crystal; space group; case; theory; surface energy per unit area [J/m²]
MgRu2Sb; No. 225; (210) facet; r²SCAN; 1.93
LuCuS2; P63/mmc; (0001) surface; r²SCAN; 0.19
Cu3AsSeS3; Cm; (021) surface; r²SCAN; 0.33
zircon-type thulium vanadate; -; (310) facet; r²SCAN; 0.85
Ba8La; I4/mmm; (301) surface; r²SCAN; 0.32
BiPdSe; No. 198; (100) facet; r2SCAN+rVV10; 0.71
MnFeCo2; No. 225; (110) facet; r²SCAN; 2.58
HfGa4C4; P-3m1; (0001) surface; r²SCAN; 0.47
Sc2Zr3N4; No. 12; (010) facet; r²SCAN; 1.51
CaPd6Sb4; P-6m2; (20-21) surface; r²SCAN; 0.74
MnAu4; No. 87; (110) facet; r²SCAN; 1.20
ZrSn2; Fddd; (101) surface; r2SCAN+rVV10; 1.38